formula	space group	case	functional	bond distance r_Al–N (bond with the largest elongation, ε_tensile = 12.5%) [Å]	bond distance r_Al–N (bond with the largest elongation, ε_tensile = 15%) [Å]	bond distance r_Al–N (bond with the largest elongation, ε_tensile = 17.5%) [Å]	bond distance r_Al–N (bond with the largest elongation, ε_tensile = 18.6%) [Å]	bond distance r_Al–N (bond with the largest elongation, ε_tensile = 20%) [Å]
AlN	F-43m	in tension along [110], other stresses relaxed	r2SCAN	1.970	1.985	1.994	1.998	2.000